Mg₅ZnO₆ (Cmmm); GGA-PBEsol; a-axis lattice constant: 4.222 Å; unit-cell parameter b: 12.67 Å; c: 4.221 Å